bare W(110), C atom (bonded to 3 C and Ru) of intact adsorbed Ru(EtCp)2, coverage 0.88 per nm² / PBEsol ΔSCF on r2SCAN+rVV10 geometries (remark: not checked against measurements; partly dissociated, with a bond stretched by over 18%) / core-level C 1s binding-energy shift (relative to C bonded to 3 C and Ru in gaseous Ru(EtCp)2, after adding the adsorbate-free surface's work function) -0.41 eV